Calculated properties

GGA-PBEsol run on Br7 K1 Mn2 (Cmmm) (remark: not the ground state) finished: Hill shear modulus = 4.06 GPa, E_VRH = 10.91 GPa, largest local magnetic moment (spin contribution) = 3.632 μB, Poisson's ratio ν_H in the Hill approximation = 0.343, polycrystalline longitudinal sound velocity = 2.095 km s⁻¹, speed of sound (shear waves, polycrystal) = 1.023 km s⁻¹
WC run on Pb4 Te7 Zn3 (R3m) finished: computed band-gap energy = 0.00 eV